With DFT-r2SCAN, we obtain for BaLaGa3O7 [#35] a volume of 15.1 Å³/atom.

With DFT-r2SCAN, we obtain for NaPa3O8 [Pm-3m] (temperature: 300) a lattice thermal conductivity along c at 300 K by the Boltzmann equation in r2SCAN of 7.91 W/(m K).

Calculations on Sr2HfNbO6 [#14] with r²SCAN+rVV10 yield a density of 6.79 g/cm³, an energy above competing phases of 40 meV/atom, a cohesive energy of 6.84 eV/atom and a states at Fermi level of 0.21 per eV per atom.

Calculations on Hg2Hf7O16 [#148] with DFT-r2SCAN yield a shear modulus of 77 GPa and a Young's modulus of 205 GPa.